| compound | case | method | remark | result |
|---|---|---|---|---|
| bare TiN(100) | reaction C12H28NSi* + H2 → SiMe2(nOct)(NMe2) + H* at a full inhibitor layer of (dimethylamino)dimethyl(octyl)silane (bound by SiMe2(nOct)(NMe2) → SiC12H28N* + ½ H2; 1.1 per nm²), 1.78 nm² cell | optB88-vdW//r2SCAN+rVV10 | r2SCAN+rVV10 missed its lab check on layers' densities and losses; crowded by its periodic images; the reference surface relaxed to a lower form | energy barrier with respect to the adsorbed state 0.71 eV; ΔE‡ relative to the separated reactants 0.68 eV |
| m-HfO2(-111) with surface hydroxyls present as bridging OH (2.3 nm⁻²) and terminal OH (2.3 nm⁻²) | reaction O-H* + RuO4 → O-RuO3(OH)*, surface cell area 1.31 nm² | rev-vdW-DF2//r2SCAN+rVV10 | r2SCAN+rVV10 missed its lab check on barriers; a lower path may exist; the adsorbed and transition states count from slightly different forms of the surface; the reference surface relaxed to a lower form; the surface rearranged as it relaxed | energy barrier with respect to the adsorbed state 1.12 eV |